| formula | symmetry | method | hole effective mass along [100] [m₀] | hole effective mass along the b axis [m₀] | effective hole mass along the crystallographic c axis [m₀] |
|---|---|---|---|---|---|
| bismuthyl nitrate | Pcca | r2SCAN+rVV10 | 3.7 | 5.4 | 20 |